{"formula": "amorphous mixed oxide of indium, gallium and zinc in the atomic proportions 1:4:1", "case": "O atom (bonded to 3 Ga and 1 Zn; 2.95 Å from the defect) at an O vacancy (charge 0; the missing O was bonded to 1 In, 2 Ga and 1 Zn; nearest metals Ga at 1.5 Å, Zn at 1.8 Å, In at 2.3 Å, Ga at 2.8 Å and Zn at 3.1 Å)", "xc": "LAK on r2SCAN geometries", "remark": "such values missed their lab check; a learned potential made the glass", "oxygen-17 quadrupolar coupling C_Q [MHz]": -3.38}
{"formula": "amorphous In-Ga oxide (In:Ga = 2:1)", "case": "O atom (bonded to 2 In and 1 Ga; 3.87 Å from the defect) at an O vacancy (charge +2; the missing O was bonded to 4 In; nearest metals In at 2.3 Å, In at 2.3 Å, In at 2.5 Å, In at 2.7 Å and Ga at 3.8 Å)", "xc": "r2SCAN meta-GGA", "remark": "such values missed their lab check; a learned potential made the glass", "oxygen-17 quadrupolar coupling C_Q [MHz]": 5.14, "asymmetry parameter of the nuclear quadrupole interaction": 0.37}
{"formula": "a-InZnO (In:Zn = 5:1)", "case": "O atom (bonded to 4 In at 2.06 to 2.42 Å), quenched structure 6, no defects", "xc": "r2SCAN with semicore states", "remark": "such values missed their lab check; a learned potential made the glass", "oxygen-17 quadrupolar coupling C_Q [MHz]": 3.36}
{"formula": "a-GaZnO (Ga:Zn = 5:1)", "case": "O atom (bonded to 1 Ga and 2 Zn; 3.24 Å from the defect) at interstitial H (charge -1; as a hydroxyl; nearest metals Ga at 2.3 Å, Ga at 2.4 Å, Ga at 2.4 Å, Zn at 2.7 Å and Ga at 3.1 Å)", "xc": "HSE06 on r2SCAN geometries", "remark": "such values missed their lab check; a learned potential made the glass; metals trap two of the electrons; includes a lasting rearrangement of the glass", "oxygen-17 quadrupolar coupling C_Q [MHz]": 5.20}
{"formula": "amorphous In-Ga-Zn oxide (In:Ga:Zn = 3:2:1)", "case": "O atom (bonded to 1 In and 2 Ga; 3.37 Å from the defect) at an O vacancy (charge 0; the missing O was bonded to 2 In, 1 Ga and 1 Zn; nearest metals Zn at 1.5 Å, Ga at 1.7 Å, In at 2.2 Å, In at 2.7 Å and In at 3.2 Å)", "xc": "LAK on r2SCAN geometries", "remark": "such values missed their lab check; a learned potential made the glass", "oxygen-17 quadrupolar coupling C_Q [MHz]": 5.53}
{"formula": "amorphous In-Ga oxide (In:Ga = 1:1)", "case": "O atom (bonded to 2 In and 1 Ga at 1.84 to 2.18 Å), defect-free, quenched sample 5", "xc": "r2SCAN with semicore states", "remark": "such values missed their lab check; a learned potential made the glass", "oxygen-17 quadrupolar coupling C_Q [MHz]": 6.49}
{"formula": "a-InGaO (In:Ga = 1:2)", "case": "O atom (bonded to 1 In and 2 Ga at 1.83 to 2.14 Å), quenched structure 3, no defects", "xc": "LAK on r2SCAN geometries", "remark": "such values missed their lab check; a learned potential made the glass", "oxygen-17 quadrupolar coupling C_Q [MHz]": 4.63}
{"formula": "amorphous Ga-Zn oxide (Ga:Zn = 1:5)", "case": "O atom (of a hydroxyl; neighbours Zn at 2.07 Å (which has 5 O), Zn at 2.07 Å (5 O), Zn at 2.11 Å (4 O); H at 0.969 Å; 0.97 Å from the defect) at interstitial H (charge -1; as a hydroxyl; nearest metals Zn at 2.4 Å, Zn at 2.5 Å, Zn at 2.6 Å, Zn at 2.6 Å and Zn at 2.8 Å)", "xc": "LAK on r2SCAN geometries", "remark": "such values missed their lab check; a learned potential made the glass; it may ionize in a larger cell; metals trap two of the electrons, and in HSE06 such forms are almost never as stable as charge +1; includes a lasting rearrangement of the glass", "oxygen-17 quadrupolar coupling C_Q [MHz]": -6.41, "asymmetry parameter of the nuclear quadrupole interaction": 0.33}